Simulation summary

Formula, Case, Functional, Remark, "Core-level Mo 3d5/2 binding energy (from the Fermi level, calibrated to one measured line) [eV]", Core-level Mo 3d5/2 binding-energy shift (relative to the substrate's own line) [eV]
Mo(110)-(2×1) with 0.5 ML of O in threefold hollow sites, "surface Mo atom (bonded to O and 10 Mo, and to C of the adsorbate; 1.1 Å below the adsorbate-free surface's top heavy atom; one of 2 alike) beside reacted AlMe2(OiPr) (split into C4H10AlO (on Mo and O) and CH3 (on Mo)), adsorbed at a surface density of 0.89 × 10¹⁴ per cm²", PBEsol ΔSCF on r²SCAN+rVV10 geometries, "its lab check passed, but had no case like this; other products may be lower", 227.96, 0.07